reaction Ir(C2H4)2(acac)* → Ir(CH3C(O)CC(CH3)O)(C2H4)2* + H* on Ir(111) precovered with 7.4 O per nm², 1.61 nm² cell, acac: acetylacetonate by harmonic transition-state theory on RPBE//rev-vdW-DF2 (remark: may be too fast, as any rise to the separated fragments isn't counted; the reactant is unbound in this method, so this means little) => lg(k_fwd/s⁻¹) at 200 °C 0.9, lg(k_fwd/s⁻¹) at 300 °C 3.2, lg(k_fwd/s⁻¹) at 400 °C 4.9
reaction MoCp(CO)2(NO)* → Mo(CO)2(NO)* + (Cp)* on Mo(110) precovered with 9.1 CO per nm², supercell area of 1.75 nm² by harmonic transition-state theory on optB88-vdW//rev-vdW-DF2 (remark: the same calculation in rev-vdW-DF2 missed its lab check on clean surfaces' barriers; an adsorbed state may be short-lived; a lower path may have been missed; only an estimate, as no saddle converged; may be too fast, as any rise to the separated fragments isn't counted) => lg(k_fwd/s⁻¹) at 200 °C -30.5, lg(k_fwd/s⁻¹) at 300 °C -22.2, lg(k_fwd/s⁻¹) at 400 °C -16.3
the reaction Nb(CH3)3Cl2* + H* → Nb(CH3)3Cl* + HCl* on Si-terminated NbSi2(10-12) precovered with 9.8 H per nm², 1.53 nm² cell by harmonic transition-state theory on r2SCAN+rVV10//rev-vdW-DF2 (remark: the same calculation in rev-vdW-DF2 missed its lab check on clean surfaces' barriers; the layer rearranges into a higher form than its reference, and a lower one may exist; the barrier may be too low, as DFT didn't follow the whole path; DFT didn't follow the whole path; may be too fast, as any rise to the separated fragments isn't counted) => log10 of the forward rate constant in s⁻¹ at 200 °C, per site at unit coverages -5.0, log10 of the forward rate constant in s⁻¹ at 300 °C, per site at unit coverages -1.7, log10 of the forward rate constant in s⁻¹ at 400 °C, per site at unit coverages 0.6
reaction Al(CH3CH(CH2)CH3)2(acac)* → Al(CH3CH(CH2)CH3)(acac)* + CH3CH(CH2)CH3* on Al/Cu-terminated θ-CuAl2(101), acac: acetylacetonate by harmonic transition-state theory on optB88-vdW//rev-vdW-DF2 (remark: the same calculation in rev-vdW-DF2 missed its lab check on barriers) => lg(k_fwd/s⁻¹) at 200 °C 7.6, lg(k_fwd/s⁻¹) at 300 °C 8.6, lg(k_fwd/s⁻¹) at 400 °C 9.2, log10 of the reverse rate constant in s⁻¹ at 300 °C, per site at unit coverages 1.4, log10 of the reactive uptake coefficient per gas-surface collision at T = 300 °C -0.3
the reaction Ti(N(CH3)2)3(Cp)* → Ti(N(CH3)2)2(Cp)* + N(CH3)2* on Si/Ti-terminated C54-TiSi2(131) (axes a < b < c) by harmonic transition-state theory on r2SCAN+rVV10//rev-vdW-DF2 (remark: the same calculation in rev-vdW-DF2 missed its lab check on barriers; an adsorbate's ring lies on the surface, and has nearly left its metal) => lg(k_fwd/s⁻¹) at 200 °C 2.7, lg(k_fwd/s⁻¹) at 300 °C 4.6, lg(k_fwd/s⁻¹) at 400 °C 5.8
NiSi(010) surface step CH3N(CH3)CH2C(CH2)O(ad) → CH3N(CH3)CHC(CH2)O(ad) + H(ad) (Ni/Si-terminated, cell edges b < a < c) by harmonic transition-state theory on r2SCAN+rVV10//rev-vdW-DF2 (remark: the same calculation in rev-vdW-DF2 missed its lab check on barriers) => lg(k_fwd/s⁻¹) at 200 °C 7.7, lg(k_fwd/s⁻¹) at 300 °C 9.0, lg(k_fwd/s⁻¹) at 400 °C 9.9, log10 of the reverse rate constant in s⁻¹ at 300 °C, per site at unit coverages 1.3
reaction Al(CH3CH(CH2)CH3)2Cl* → Al(CH3CH(CH2)CH3)Cl* + CH3CH(CH2)CH3* on Al/Cu-terminated η2-CuAl(001) (axes b < c < a) by harmonic transition-state theory on rev-vdW-DF2 (remark: this method missed its lab check on barriers; no saddle was found on the path) => lg(k_fwd/s⁻¹) at 200 °C 12.0, lg(k_fwd/s⁻¹) at 300 °C 12.4, lg(k_fwd/s⁻¹) at 400 °C 12.6, log10 of the reverse rate constant in s⁻¹ at 300 °C, per site at unit coverages 10.6, log10 of the reactive uptake coefficient per gas-surface collision at T = 300 °C 0.0
reaction H2* + Cl* → HCl* + H* on Al-terminated D023-ZrAl3(110) by harmonic transition-state theory on RPBE//rev-vdW-DF2 (remark: DFT didn't follow the whole path) => log10 of the forward rate constant in s⁻¹ at 200 °C, per site at unit coverages -6.3, log10 of the forward rate constant in s⁻¹ at 300 °C, per site at unit coverages -3.5, log10 of the forward rate constant in s⁻¹ at 400 °C, per site at unit coverages -1.6, log10 of the reverse rate constant in s⁻¹ at 300 °C, per site at unit coverages 9.3
the reaction ScI3* + H* → ScI2* + HI* on Al/Sc-terminated Al3Sc(111) precovered with 10.3 H per nm², 1.16 nm² cell by harmonic transition-state theory on r2SCAN+rVV10//rev-vdW-DF2 (remark: the same calculation in rev-vdW-DF2 missed its lab check on clean surfaces' barriers; the path's real top is probably higher; only an estimate, as no saddle converged; may be too fast, as any rise to the separated fragments isn't counted) => log10 of the forward rate constant in s⁻¹ at 200 °C, per site at unit coverages -12.5, log10 of the forward rate constant in s⁻¹ at 300 °C, per site at unit coverages -7.8, log10 of the forward rate constant in s⁻¹ at 400 °C, per site at unit coverages -4.4
HfH(NH2)F(ads) → HfHF(ads) + NH2(ads) on mixed-terminated (Hf/N) HfN(100) by harmonic transition-state theory on rev-vdW-DF2 (remark: this method missed its lab check on barriers) => lg(k_fwd/s⁻¹) at 200 °C 0.2, lg(k_fwd/s⁻¹) at 300 °C 2.5, lg(k_fwd/s⁻¹) at 400 °C 4.0, log10 of the reverse rate constant in s⁻¹ at 300 °C, per site at unit coverages 9.6
reaction Ru(CH2CHCH2)2(cod)* + O* → Ru(CH2CHCH2)2* + cyclo[CH(O)CH2CH2CHCHCH2CH2CH]* on Ru(0001) precovered with 7.5 O per nm², 1.59 nm² cell, cod: 1,5-cyclooctadiene by harmonic transition-state theory on rev-vdW-DF2 (remark: this method missed its lab check on clean surfaces' barriers; only an estimate, as no saddle converged; may be too fast, as any rise to the separated fragments isn't counted) => log10 of the forward rate constant in s⁻¹ at 200 °C, per site at unit coverages -22.8, log10 of the forward rate constant in s⁻¹ at 300 °C, per site at unit coverages -16.2, log10 of the forward rate constant in s⁻¹ at 400 °C, per site at unit coverages -11.6
cleavage of hydrogen from surface-bound CH3CCH2, with CH2CCH2 and H both staying adsorbed, on NiAl(100) terminated by aluminum by harmonic transition-state theory on rev-vdW-DF2 (remark: this method missed its lab check on barriers) => lg(k_fwd/s⁻¹) at 200 °C 3.7, lg(k_fwd/s⁻¹) at 300 °C 5.3, lg(k_fwd/s⁻¹) at 400 °C 6.4, log10 of the reverse rate constant in s⁻¹ at 300 °C, per site at unit coverages 1.1
dissociation of adsorbed Zn(C2H5)2F into adsorbed Zn(C2H5)2 and F on W(110) by harmonic transition-state theory on rev-vdW-DF2 (remark: this method missed its lab check on barriers; an adsorbate has partly split; further bonds break past the saddle) => lg(k_fwd/s⁻¹) at 200 °C 12.5, lg(k_fwd/s⁻¹) at 300 °C 12.6, lg(k_fwd/s⁻¹) at 400 °C 12.7
dissociation of adsorbed Ni(CH2CHCH2)2 into adsorbed Ni(CH2CHCH2) and CH2CHCH2 on Si-terminated NiSi2(111) with 5.2 preadsorbed I atoms per nm², supercell area of 1.15 nm² by harmonic transition-state theory on r2SCAN+rVV10//rev-vdW-DF2 (remark: the same calculation in rev-vdW-DF2 missed its lab check on clean surfaces' barriers; may be too fast, as any rise to the separated fragments isn't counted) => lg(k_fwd/s⁻¹) at 200 °C 10.7, lg(k_fwd/s⁻¹) at 300 °C 11.1, lg(k_fwd/s⁻¹) at 400 °C 11.5, log10(s_r) at 300 °C, with s_r the reactive sticking coefficient without blocking by the layer 0.0
reaction Ta(NH2)Cp2* + H* → Ta(NH2)(Cp)* + CpH* on N-terminated ε-TaN(10-11) by harmonic transition-state theory on RPBE//rev-vdW-DF2 (remark: only an estimate, as no saddle converged) => log10 of the forward rate constant in s⁻¹ at 200 °C, per site at unit coverages -4.2, log10 of the forward rate constant in s⁻¹ at 300 °C, per site at unit coverages -1.2, log10 of the forward rate constant in s⁻¹ at 400 °C, per site at unit coverages 0.9, log10 of the reverse rate constant in s⁻¹ at 300 °C, per site at unit coverages -2.7
SiHI(a) → SiH(a) + I(a) on CoSi2(110)-Co/Si by harmonic transition-state theory on rev-vdW-DF2 (remark: this method missed its lab check on barriers) => lg(k_fwd/s⁻¹) at 200 °C 10.9, lg(k_fwd/s⁻¹) at 300 °C 11.2, lg(k_fwd/s⁻¹) at 400 °C 11.4, log10 of the reverse rate constant in s⁻¹ at 300 °C, per site at unit coverages 5.4